| Formula | Symmetry | Theory | Remark | Result |
|---|---|---|---|---|
| MnPdAuZn | I-4m2, #119 | r2SCAN + spin-orbit coupling | - | magnetocrystalline anisotropy energy per unit volume 3.04 MJ/m³; MCA energy 1.2 meV per magnetic atom |
| Tl2Ca3F8 | C2/m, #12 | r2SCAN+rVV10 | - | average electron effective mass 1.20 m0 |
| Tl4Sc3USe8 | R-3m | r2SCAN+rVV10 | - | effective hole mass parallel to the ab plane 2.0 m0; hole eff. mass (c direction) 22 m0 |
| InAlBi2 | I-42d | r2SCAN+rVV10 | - | calculated SOC-corrected band gap 0.00 eV |
| HfNi2Cu | Pmmn, #59 | r²SCAN | - | ΔEf -0.35 eV/atom |
| RhPd6Au | P4/mmm | r²SCAN | - | smallest palladium–palladium separation d_min 2.74 Å; Rh–Pd nearest-neighbor distance 2.74 Å; Pd–Au nearest-neighbor distance 2.78 Å |
| C18H28N4O8 | P-1 | r2SCAN+rVV10 | - | H–N nearest-neighbor distance 1.04 Å; C–H nearest-neighbor distance 1.07 Å; H–O nearest-neighbor distance 1.21 Å; C–O nearest-neighbor distance 1.24 Å; C–N nearest-neighbor distance 1.34 Å |
| In3GaSn | P21/m, #11 | r²SCAN | - | 400–700 nm absorption cross section per volume of a sphere in water in the small-particle limit 4.4 μm²/μm³; 700–1350 nm absorption cross section per volume of a sphere in water in the small-particle limit 1.2 μm²/μm³ |
| La2CrGa6 | Fm-3m, #225 | r²SCAN | - | G-modulus 42.6 GPa; E-modulus 106 GPa; Poisson's ratio ν 0.25; ρ_calc 6.67 g/cc; K 71.1 GPa; universal anisotropic index 0.69 |
| ScMoCr4 | F-43m, #216 | r²SCAN | - | mean Sc Bader volume 9.8 Å^3; mean Mo Bader volume 18.4 Å^3; mean Cr Bader volume 13.4 Å^3 |
| Sr2Ir4GaSn3 | P-4m2, #115 | r²SCAN | metallic, and in good metals electrons carry most of the heat | ratio of bulk modulus to shear modulus 3.14; longitudinal sound velocity 3.97 km s⁻¹; transverse elastic wave velocity vt 1.88 km s⁻¹; average speed of sound 2.11 km s⁻¹; Debye temperature 226 K; minimal lattice thermal conductivity (k_min) 0.56 W/m-K |
| Ta5Sb4 | I4/m, #87 | r²SCAN | - | elastic modulus c16 7.2 GPa |
| K3USn2Se6 | C2/m, #12 | r2SCAN+rVV10 | - | m*h,a 0.62 m0; hole mass along the b-axis 0.66 m0 |
| BaSrIrSi | R3m, #160 | r2SCAN+rVV10 | - | Re(ε) at 633 nm -0.62; dielectric loss factor ε″ at 633 nm wavelength 12 |
| CuOsF7 | Imma | r2SCAN+U | - | EFG Vzz (Cu) 24.2 ×10²¹ V/m²; quadrupole asymmetry parameter for copper 0.18; absolute value of the nuclear quadrupole coupling constant of copper 129 MHz; Cu NQR frequency ν_NQR (highest line) 64.7 MHz |
| Ba5BiI5 | C2/m, #12 | r2SCAN+rVV10 | - | 5d-projected local density of states at the Fermi level per eV per barium atom 0.83; 6s-projected local density of states at the Fermi level per eV per bismuth atom 0.002; 6p-projected local density of states at the Fermi level per eV per bismuth atom 0.072; 5p-projected local density of states at the Fermi level per eV per iodine atom 0.032 |